First-principles data

HLE17 gives palladium incorporated on the silver sublattice (13-fold site) in Ca$_{2}$ScAg$_{3}$ [P4/mmm] (doped with 8.33% palladium) a DOS near E$_{F}$ (about ±0.4 eV) of 0.860 states/eV per atom.

r2SCAN+rVV10 gives Pt substituting for Ni (site 1 of 3) in Ni5AuAgIn5 [Cm] (1 in 15) a DOS near E$_{F}$ (about ±0.4 eV) of 0.448 states/eV per atom.

HSEsol gives platinum incorporated on the rhodium sublattice in Ba$_{2}$RuRhGe$_{2}$ [P$\bar{4}$m2] (substitution level 1/4) a DOS near E$_{F}$ (about ±0.4 eV) of 0.494 states/eV per atom.

HSE12s predicts that palladium incorporated on the gold sublattice in Au$_{12}$Ge [Im$\bar{3}$] (substitution level 1/24) (remark: doubtful) has a DOS near E$_{F}$ (about ±0.4 eV) of 0.302 states/eV per atom.